Formula	Case	Theory	Remark	Result
AlMe2(OiPr) adsorbed on Si(100)-(2×1), with one F on each dimer atom	coverage 0.85 per nm², intact	r²SCAN+rVV10	not checked against measurements; counts from the monomer, though the vapour can be largely dimers; at best metastable, as a reacted form is lower in r2SCAN+rVV10	adsorption energy (negative if bound) -1.29 eV
the reaction RuCp2(g) + AlH3(N(CH3)3)(g) → RuAl(s) + 2 CpH(g) + N(CH3)3(g) + 1/2 H2(g)	-	ωB97M-V with measured sublimation enthalpies and rev-vdW-DF2's formation energy of the solid	this method missed its lab check	ΔH_rxn(298 K) -0.96 eV
bare Cu(111) versus amorphous TiO2 with 4.1 OH per nm²	initial uptake of (cyclopentadienyl)tris(dimethylamido)hafnium with no inhibitor, precursor at 10 Pa	transition-state theory on r²SCAN+rVV10 (no better than guessing on published processes)	this method missed its lab check on sticking probabilities; first steps on ideal surfaces, not a film's selectivity; one patch of a glass that a learned potential made; this approach missed its lab check on selectivity; uptake on Cu(111) may be too high; uptake on TiO2 may be too high	log10 of the ratio of the uptake rate on Cu(111) to that on TiO2 at 150 °C 0.0; log10 of the ratio of the uptake rate on Cu(111) to that on TiO2 at 250 °C -0.1; log10 of the ratio of the uptake rate on Cu(111) to that on TiO2 at 350 °C -0.8
interstitial H in amorphous InGaZnO4 (cooled at 3 K/ps)	168-atom sample no. 6, Fermi level at the conduction band minimum, against ½H2	DFT (r2SCAN)	a learned potential made the glass; the activation energy is too high, to judge by measurements	E_f + E_m (lowest formation energy, long-range migration barrier), q = +1 0.21 eV